{"compound": "CuNdO3", "space_group": "Pnma", "method": "HSE06 hybrid DFT", "remark": "4f levels left out", "calculated band gap [eV]": 1.39}